Computed values

r2SCAN molecular dynamics predicts that one impact of a neutral 5 eV F atom on bare amorphous InGaZnO4 (incident along the normal, aimed at a point 0.1 Å from the highest In atom, on a line that passes 1.69 Å from O at the top and 0.10 Å from In 1.2 Å below the top, slab at 0 K, depths below the host's highest atom, negative above it) (remark: the total energy wasn't well conserved; one trajectory, not a mean; a learned potential made the glass) has a kinetic energy of the slab (at 1.2 fs) of 0.00 eV, a kinetic energy of the slab (at 9.8 fs) of 0.01 eV, a kinetic energy of the slab (at 18.1 fs) of 0.04 eV, a kinetic energy of the slab (at 26.3 fs) of 0.25 eV, a kinetic energy of the slab (at 31.4 fs) of 1.11 eV and a kinetic energy of the slab (at 42.1 fs) of 2.81 eV.
r2SCAN molecular dynamics predicts that one impact of a neutral 50 eV Ar atom on single WSe2 sheet (perpendicular impact aimed 1.12 Å off the topmost Se and 1.16 Å off W 1.7 Å under the top, slab held at 0 K, depths counted downward from the highest host atom, negative above it) (remark: one trajectory, not a mean) has a kinetic energy of the slab (at 344.2 fs) of 10.06 eV and a kinetic energy of the slab (at 512.2 fs) of 9.46 eV.
r2SCAN molecular dynamics gives one impact of a neutral 50 eV Ar atom on clean (110)-oriented molybdenum surface (incidence angle 55° from the surface normal, impact parameters 1.28 and 1.59 Å to two top-layer Mo atoms, slab at 0 K, depth measured from the topmost host atom, positive inward) (remark: one trajectory, not a mean) a kinetic energy of the slab (at 0.8 fs) of 0.00 eV, a kinetic energy of the slab (at 5 fs) of 0.00 eV, a kinetic energy of the slab (at 9.2 fs) of 0.00 eV, a kinetic energy of the slab (at 13.4 fs) of 0.00 eV, a kinetic energy of the slab (at 17.6 fs) of 0.00 eV and a kinetic energy of the slab (at 21.8 fs) of 0.00 eV.
r2SCAN molecular dynamics gives one impact of a neutral 50 eV Ar atom on clean (111)-oriented copper surface (incidence angle 55° from the surface normal, impact parameters 1.26 and 0.38 Å to two top-layer Cu atoms, slab at 0 K, depth measured from the topmost host atom, positive inward) (remark: one trajectory, not a mean) a kinetic energy of the slab (at 0.8 fs) of 0.00 eV, a kinetic energy of the slab (at 5 fs) of 0.00 eV, a kinetic energy of the slab (at 9.2 fs) of 0.00 eV, a kinetic energy of the slab (at 13.4 fs) of 0.00 eV, a kinetic energy of the slab (at 17.6 fs) of 0.00 eV and a kinetic energy of the slab (at 21.8 fs) of 0.01 eV.
r2SCAN molecular dynamics gives one impact of a neutral 25 eV Ar atom on bare Si(100)-p(2×2) surface with asymmetric dimers (tilted 55° from normal incidence, impact parameter 0.80 Å relative to the outermost Si and 1.31 Å relative to Si 1.4 Å under the top, 0 K, depth referenced to the highest host atom (negative above)) (remark: one trajectory, not a mean) a kinetic energy of the slab (at 537.3 fs) of 4.02 eV.
r2SCAN molecular dynamics gives one impact of a neutral 5 eV O atom on bare TiN(100) (incident along the normal, on a line that passes 1.08 Å from N at the top and 1.12 Å from Ti 0.2 Å below the top, slab at 0 K, depths below the host's highest atom, negative above it) (remark: the total energy wasn't well conserved; one trajectory, not a mean) a kinetic energy of the slab (at 1.1 fs) of 0.00 eV, a kinetic energy of the slab (at 8.7 fs) of 0.13 eV, a kinetic energy of the slab (at 15.5 fs) of 0.54 eV, a kinetic energy of the slab (at 23.1 fs) of 1.20 eV, a kinetic energy of the slab (at 24.1 fs) of 1.49 eV and a kinetic energy of the slab (at 34.8 fs) of 3.15 eV.
r2SCAN molecular dynamics gives one impact of a neutral 25 eV Kr atom on bare W(110) (incident along the normal, aimed at a point 0.1 Å from the highest W atom, on a line that passes 0.10 Å from W at the top and 1.48 Å from W 2.1 Å below the top, slab at 0 K, depths below the host's highest atom, negative above it) (remark: one trajectory, not a mean) a kinetic energy of the slab (at 61.9 fs) of 12.97 eV, a kinetic energy of the slab (at 79.8 fs) of 9.45 eV, a kinetic energy of the slab (at 97.1 fs) of 9.05 eV, a kinetic energy of the slab (at 114.2 fs) of 6.05 eV, a kinetic energy of the slab (at 157.8 fs) of 5.17 eV and a kinetic energy of the slab (at 367.8 fs) of 6.51 eV.
r2SCAN molecular dynamics gives one impact of a neutral 35 eV Ar atom on reconstructed β-Si3N4(0001) surface, free of adsorbates (0° off-normal, 0 K slab, initial line of flight 1.78 Å from N (z = 0.8 Å) and 0.46 Å from Si (z = 1.9 Å), depth z positive into the slab from the outermost host atom) (remark: one trajectory, not a mean) a kinetic energy of the slab (at 172.6 fs) of 8.41 eV and a kinetic energy of the slab (at 213.4 fs) of 8.46 eV.